Calculated properties

We ran HSE06-D3(BJ)//r2SCAN+rVV10 with a CCSD(T) cluster correction on the etch step (*O)SiF3 + HCl(g) → *OH + SiClF3(g) (HCl breaking the last Si-O back bond; once the site has reacted with 2 HF) on amorphous SiO2 slab carrying 4.1 F atoms per nm² of surface (reacting Si initially has nearest neighbors F at 1.56, 1.57 and 1.57 Å and O at 1.60 Å and loses its bond to the one at 1.60 Å, 1.45 nm² cell) (remark: not checked against measurements; one patch of a glass that a learned potential made; one site of one small amorphous model; the surface is metastable, as it has a lower form) and found that its pre-reaction adsorption energy (negative = favorable) is -0.21 eV, its ΣE(isolated products) − ΣE(isolated reactants) is 0.62 eV, its reaction energy from separated reactants to adsorbed products is 0.23 eV and its desorption energy of the gas-phase product is 0.39 eV. When the reaction P(SiH3)3(g) → P(SiH3)2* + SiH3* (dissociative adsorption) at the two atoms of one dimer (bare Si and bare Si) on otherwise chlorine-terminated Si(001)-2×1 surface (lateral cell size 2.36 nm²) is calculated with HSE06-D3(BJ)//r2SCAN+rVV10 (remark: not checked against measurements), the adsorption energy prior to reaction (negative values indicate binding) is -1.70 eV and the reaction energy ΔE (separated reactants → product) is -2.54 eV. When the reaction O-H* + AlMe3 → O-AlMe2* + CH4 (first ligand exchange) on OH/NH-terminated β-Si3N4(0001) (6.0 and 6.0 nm⁻², respectively) (lateral cell size 1.50 nm²) is calculated with HSE06-D3(BJ)//r2SCAN+rVV10 with a CCSD(T) cluster correction (remark: not checked against measurements), the adsorption energy prior to reaction (negative values indicate binding) is -1.21 eV, the final-state energy with the by-product desorbed, referenced to the isolated reactants is -2.09 eV, the reaction energy from isolated reactants to adsorbed products (before desorption) is -2.34 eV and the gaseous product desorption energy is 0.26 eV. We ran HSE06-D3(BJ)//r2SCAN+rVV10 with a ωB97M-V cluster correction on the reaction SbCl3(g) → SbCl2* + Cl* (dissociative adsorption) at two bonded surface atoms (bare Ge and bare Ge) on otherwise H-covered Ge(110) (1.36 nm² cell) (remark: not checked against measurements) and found that its adsorption energy prior to reaction, negative for binding is -0.65 eV and its reaction energy from separated reactants to product is -2.22 eV.